compound & symmetry & system & method & remark & calculated band-gap energy [eV] & observed \\
\hline
Ag1 Ti4 & R-3m & - & HSEsol & - & 0.00 & - \\
HfTaSe4 & P-3m1 & - & rVV10 & - & 0.00 & - \\
F7 Ga1 Rb1 Sc1 & Immm & - & GW (G0W0 from r²SCAN) & - & 9.45 & - \\
O3 Pd1 Te1 & P2$_1$/m & +2% biaxial strain parallel to (001), zero out-of-plane strain & GW (G0W0 from r²SCAN) & - & 2.01 & - \\
Hf1 Mo1 Te10 Ti3 & P3m1 & - & DFT-LDA & - & 0.00 & - \\
Ga1 Hf1 Sb2 Zr5 & Amm2 & -1% isotropic strain within the (001) plane & DFT (r2SCAN) & - & 0.00 & - \\
Ti2ZrSe5Te & P3m1 & +3% biaxial strain in the (0001) plane & DFT (r2SCAN) & - & 0.00 & - \\
Ba2 O6 Sb1 Tl1 & P4/mmm & P4/mmm ordered phase, 33% dissimilar pairs & PBE0 & doubtful: the k-points may have missed a band edge, or a crossing of bands & 0.33 & - \\
Sc2PdSb3 & P-4m2 & -1.5% biaxial strain in the (001) plane & HSEsol & - & 0.00 & - \\
NaCdI3 & R-3 & +2% biaxial strain in the (0001) plane, other dimensions held & DFT-LDA & - & 1.95 & - \\
Au6 Ni1 Pd1 & I4/mmm & - & DFT (PBEsol) & - & 0.00 & - \\
Re3Fe & P63/mmc & - & DFT (PBEsol) & - & 0.00 & - \\
magnesium hafnate (MgHfO$_3$) & R-3 & - & hybrid DFT (HSE06) & - & 6.79 & - \\
Ba2 Br6 Cd1 & P-31m & - & revTPSS & - & 3.47 & - \\
C2H6Zn & P21/c & at 8 GPa & HSE06+D3 & - & 4.93 & - \\
Fe1 Ni4 Pd4 & I4/mmm & -3% isotropic strain within the (110) plane & DFT (PBEsol) & - & 0.00 & - \\
Ag4 F2 Se1 & I4/mmm & - & DFT (PBEsol) & - & 0.77 & - \\
Co1 Ir2 Mo1 & Amm2 & - & DFT (PBEsol) & - & 0.00 & - \\
molybdenum(VI) oxide (MoO$_3$) & Cmcm & +1.6% isotropic strain within the (100) plane & hybrid DFT (HSE06) & - & 1.07 & unstrained MoO3 (Pnma): band gap = 2.9 eV (direct) \\
Au1 Cu1 & Pm-3m & - & r²SCAN-L & - & 0.00 & - \\
Al1 In2 Pd1 Rh2 Zr3 & Amm2 & +2% isotropic strain within the (001) plane & hybrid DFT (HSE06) & - & 0.00 & - \\
Ca1 Cu3 Ge3 O12 Si1 & R-3 & - & PBE0 & - & 4.92 & - \\
In3 N2 Sb1 & P31m & +2% strain along [0001], no Poisson relaxation & DFT (r2SCAN) & - & 0.00 & - \\
C1 N3 Nb3 Ti1 & P3m1 & - & OFR2 & - & 0.00 & - \\